DFT results

r2SCAN predicts that RhPt₅ [Cmmm] has a cell volume per atom of 15 A^3/atom.
r2SCAN gives Fe₇Co [R-3m] a cell volume per atom of 12 A^3/atom.